compound & symmetry & system & method & remark & density of states within about 0.4 eV of the Fermi level [states/eV per atom] \\
\hline
orthorhombic Ga$_{3}$AlN$_{2}$As$_{2}$ & Cmm2 & point defect v$_{N}^{0}$, 32 atoms/cell & DFT-PBEsol & doubtful & 0.183 \\
rhombohedral ordered Zr$_{0.5}$Ti$_{0.5}$N & R$\bar{3}$m & point defect Zr$_{Ti}^{0}$, 28 atoms/cell & DFT-r2SCAN & - & 0.386 \\